[HSE06 on r2SCAN+rVV10 geometries] P42/nmc tetragonal ZrO₂ containing 37.5% titanium on the metal sites, cell and ions relaxed to zero stress, single Zr₂₀Ti₁₂O₆₄ SQS cell (remark: the same calculation in r2SCAN+rVV10 missed its lab check; the tetragonal cell is distorted, and is tetragonal only on average): energy relative to the monoclinic phase = 37.4 meV per formula unit
[HSE06 on r2SCAN+rVV10 geometries] antipolar orthorhombic (Pbca) Hf0.5Zr0.5O2 with Sn on 37.5% of the cation sites, stress-free, one quasi-random Sn12Hf10Zr10O64 cell (remark: not checked against measurements; the monoclinic phase is strongly distorted): energy relative to the monoclinic phase = 104.6 meV per formula unit